Computed values

compound, space group, system, method, remark, enthalpy of formation [eV/atom]
FeRuPt, "I4mm, #107", -, DFT (r2SCAN), not the ground state; doubtful, 0.0
Sr2Au3Al4As, P-4m2, -, DFT (PBEsol), -, -0.6
MgZnC, "P4/nmm, #129", "superlattice, 1/1 stacking", DFT (LDA), -, 0.4
Ir2PtNi, "I-4m2, #119", -, PET-OMat-S (machine-learned potential), -, 0.0
ordered Hf0.5Ti0.5Te2, "C2/m, #12", -, OFR2, doubtful: it includes the strain energy of another functional's geometry, -0.8
BaSrAg4Pd2, C2/m, 2 + 2 superlattice, DFT (PBEsol), -, -0.3
Ni2PdPtSi2, "P4mm, #99", "superlattice, 1/1 stacking", PET-OMat-S (machine-learned potential), -, -0.7
Mg2LiY, P4/mmm, 2 + 2 superlattice, DFT (PBEsol), -, -0.1
Sc4AuAg2Cd, "R-3m, #166", -, optPBE-vdW, -, -0.4
Pd4Ag2ZnHg, "Pmma, #51", "superlattice, 2/2 stacking", hybrid DFT (HSE06), -, -0.4
CoPdSi2, "P2_1, #4", -, LAK, doubtful: it includes the strain energy of another functional's geometry, -0.1
AgAl2S3Br, Cm, -, PET-OMAD-S (machine-learned potential), -, -0.9
Sc4Ag2MgCu, "C2/m, #12", "superlattice, 2/2 stacking", DFT (PBEsol), -, -0.2
Cd2HfAlPd4, "P4/nmm, #129", "superlattice, 2/2 stacking", optB86b-vdW, doubtful: it includes the strain energy of another functional's geometry, -0.6
TiGaRuIr, "R-3m, #166", "superlattice, 2/2 stacking", SevenNet-l3i5 (machine-learned potential), -, -0.7
AgAlS2, P3m1, -, DFT (r2SCAN), -, -0.9
Ti2CO, P4/mmm, -, DFT (LDA), doubtful: it includes the strain energy of another functional's geometry, -2.0
LiMgYAg, "Pmm2, #25", "superlattice, 4/4 stacking", r2SCAN-L, doubtful: it includes the strain energy of another functional's geometry, -0.1
InBiTeSe, "R3m, #160", "superlattice, 1/1 stacking", PET-OMAD-S+D3(BJ) (machine-learned potential), -, -0.3
Ag2InGaO4, "P2/c, #13", "superlattice, 2/2 stacking", DFT (PBEsol), -, -1.2
CrWB8, "Pmn2_1, #31", "superlattice, 2/2 stacking", hybrid DFT (HSE06), doubtful: it includes the strain energy of another functional's geometry, -0.1
Hf2Zr2C, "P4/mmm, #123", "superlattice, 3/3 stacking", PET-OMAD-S (machine-learned potential), -, -0.3
Zr3Ta3AlIr, "R3, #146", "superlattice, 1/1 stacking", BEEF-vdW, -, -0.3
Cu2CdGeSe2S2, "P-42m, #111", "superlattice, 2/2 stacking", PET-OMAD-S (machine-learned potential), -, -0.4
AuAlZn, "P4/nmm, #129", "superlattice, 1/1 stacking", DFT (LDA), doubtful: it includes the strain energy of another functional's geometry, -0.2
Pt2Ge2TeSe, P21, 2 + 2 superlattice, PET-MAD-S 1.6 (machine-learned potential), -, -0.5
Mg2PdCu3, R-3m, -, vdW-DF2, doubtful: it includes the strain energy of another functional's geometry, -0.3
cubic perovskite BaNbO3, Pm-3m, -, rSCAN, doubtful: it includes the strain energy of another functional's geometry, -3.2
MnNi5, "Amm2, #38", -, hybrid DFT (HSE06), doubtful: it includes the strain energy of another functional's geometry, -0.1
BaSrCa4SeTe5, "Cm, #8", "superlattice, 1/1 stacking", PET-OMAD-S+D3(BJ) (machine-learned potential), -, -1.8
CuBSeS, I212121, 1 + 1 superlattice, DFT (LDA), -, -0.3
ScNiAl2, Cmcm, -, DFT (r2SCAN), -, -0.7